Computed values

Formula, Space group, Method, E_form [eV per atom]
Sc2CO5, Imm2, PBE+D3(BJ), -2.50